With DD-r²SCANH with spin-orbit coupling, we obtain for rhombohedral Tl₄OHCl₃ [R3, No. 146] a DD-r2SCANH minimum direct gap minus fundamental gap of 0.00 eV.
Calculations on monoclinic LiSbS₂ [C2/c, No. 15] with DFT-HSE06 yield a computed energy band gap of 0.92 eV.
With r²SCAN+D4, we obtain for tetragonal lithium cadmium oxide (Li₂CdO₂) [P-4m2, No. 115] a volume per atom of 11.0 Å³/atom.
With DFT-PBEsol, we obtain for cubic Li-Lu-Rh compound LiLuRh₂ [Fm-3m, No. 225] (wavelength: 633, thickness: 10) a plasma energy (minimum over polarisation directions) of 4.40 eV, a R(633 nm) of 59 %, a quasi-static Q_LSPR (−ε1/ε2) at 633 nm of 0.54, a CIELAB L* of 79, an a* (CIE 1976 L*a*b*) of -2 and a b* color value (+ yellow, − blue) of 0.00.